Relaxed structures from a DFT study of Ru substituting for Si at the (112)[1-10] symmetric tilt grain boundary in C11b WSi2

They can include metastable forms and reference structures, such as a clean host or a free molecule. Learned potentials proposed many of the starting structures, and made any amorphous part.

A slab (RuSi111W56), relaxed in r2SCAN with the first 20 atoms held:
168
Lattice="9.0838 0 0 4.5419 9.0292 0 0 0 40.47" pbc="T T F"
Si 5.676 2.762 17.906
Si 10.218 2.762 17.906
Si 5.676 7.276 17.906
Si 10.218 7.276 17.906
Si 3.405 4.038 18.129
Si 7.947 4.038 18.129
Si 7.947 8.552 18.129
Si 12.489 8.552 18.129
W 1.134 0.542 19.252
W 5.676 0.542 19.252
W 5.676 5.057 19.252
W 10.218 5.057 19.252
Si 3.405 4.036 20.371
Si 7.947 4.036 20.371
Si 7.947 8.551 20.371
Si 12.489 8.551 20.371
Si 5.676 2.761 20.596
Si 10.218 2.761 20.596
Si 5.676 7.275 20.596
Si 10.218 7.275 20.596
Si 3.407 2.213 6.501
Si 7.949 2.213 6.501
Si 3.407 6.728 6.501
Si 7.949 6.728 6.501
W 5.678 2.813 7.373
W 10.219 2.813 7.373
W 5.678 7.328 7.373
W 10.22 7.328 7.373
Si 3.407 4.011 7.985
Si 7.949 4.011 7.985
Si 7.949 8.525 7.985
Si 12.491 8.525 7.985
Si 1.136 0.601 8.484
Si 5.678 0.601 8.484
Si 5.678 5.115 8.484
Si 10.22 5.115 8.484
W 3.407 1.74 9.261
W 7.949 1.74 9.261
W 3.407 6.254 9.261
W 7.949 6.254 9.261
Si 5.678 2.853 9.884
Si 10.22 2.853 9.884
Si 5.678 7.367 9.884
Si 10.22 7.367 9.884
Si 3.407 3.996 10.536
Si 7.949 3.996 10.536
Si 7.949 8.511 10.536
Si 12.491 8.511 10.536
W 1.136 0.605 11.209
W 5.678 0.605 11.209
W 5.678 5.119 11.209
W 10.22 5.119 11.209
Si 3.406 1.728 11.84
Si 7.948 1.728 11.84
Si 3.406 6.243 11.84
Si 7.948 6.243 11.84
Si 5.677 2.862 12.527
Si 10.219 2.862 12.527
Si 5.677 7.376 12.527
Si 10.219 7.376 12.527
W 3.406 3.992 13.15
W 7.948 3.992 13.15
W 7.948 8.507 13.15
W 12.49 8.507 13.15
Si 1.135 0.593 13.813
Si 5.677 0.593 13.813
Si 5.677 5.108 13.813
Si 10.219 5.108 13.813
Si 3.406 1.728 14.492
Si 7.948 1.728 14.492
Si 3.406 6.243 14.491
Si 7.948 6.243 14.491
W 5.677 2.853 15.15
W 10.219 2.853 15.15
W 5.677 7.368 15.15
W 10.219 7.368 15.15
Si 3.406 3.989 15.691
Si 7.947 3.989 15.691
Si 7.947 8.503 15.692
Si 12.489 8.503 15.692
Si 1.135 0.586 16.48
Si 5.676 0.586 16.48
Si 5.676 5.101 16.48
Si 10.218 5.101 16.48
W 3.405 1.722 17.04
W 7.947 1.722 17.04
W 3.405 6.237 17.039
W 7.947 6.237 17.039
W 3.405 1.721 21.465
W 7.947 1.721 21.465
W 3.405 6.236 21.465
W 7.947 6.235 21.464
Si 1.135 0.585 22.018
Si 5.676 0.585 22.018
Si 5.676 5.099 22.018
Si 10.219 5.099 22.018
Si 3.406 3.987 22.809
Si 7.948 3.986 22.808
Si 7.947 8.502 22.809
Si 12.489 8.502 22.809
W 5.677 2.852 23.353
W 10.218 2.852 23.353
W 5.677 7.366 23.353
W 10.218 7.366 23.353
Si 3.406 1.73 24.01
Si 7.948 1.729 24.01
Si 3.406 6.245 24.011
Si 7.948 6.243 24.008
Si 1.135 0.593 24.683
Si 5.677 0.593 24.683
Si 5.677 5.106 24.682
Si 10.219 5.106 24.682
W 3.406 3.993 25.356
W 7.948 3.993 25.357
W 7.948 8.507 25.356
W 12.49 8.508 25.359
Si 5.677 2.87 25.976
Si 10.219 2.869 25.976
Si 5.678 7.385 25.974
Si 10.218 7.385 25.974
Si 7.948 6.246 26.65
Si 3.406 1.727 26.656
Si 7.948 1.731 26.659
Si 3.406 6.245 26.658
W 1.138 0.616 27.293
W 5.675 0.616 27.293
W 5.671 5.125 27.294
W 10.225 5.125 27.294
Si 3.407 4.001 27.961
Si 7.949 4.007 27.955
Si 7.949 8.522 27.966
Si 12.49 8.517 27.959
Si 5.676 2.864 28.626
Si 10.221 2.864 28.626
Si 5.679 7.38 28.612
Si 10.218 7.38 28.612
W 7.949 6.254 29.247
W 3.407 1.735 29.291
W 7.949 1.755 29.269
W 3.407 6.257 29.271
Si 1.139 0.622 29.925
Si 5.675 0.623 29.925
Si 5.682 5.131 29.918
Si 10.216 5.131 29.918
Si 3.407 3.968 30.602
Si 7.949 3.995 30.573
Si 7.949 8.539 30.617
Si 12.491 8.511 30.584
W 5.671 2.876 31.204
W 10.227 2.876 31.204
W 5.683 7.372 31.184
W 10.216 7.372 31.184
Si 7.95 6.209 31.874
Si 7.949 1.74 31.955
Si 3.407 6.295 31.978
Ru 3.405 1.692 32.194
Si 1.145 0.607 32.461
Si 5.668 0.609 32.459
Si 5.681 5.186 32.507
Si 10.219 5.184 32.505
W 7.951 3.949 33.069
W 3.408 4.01 33.11
W 7.95 8.412 33.108
W 12.491 8.502 33.083
Si 5.646 7.794 33.947
Si 10.252 7.8 33.95
Si 5.683 3.436 34.007
Si 10.218 3.433 34.005
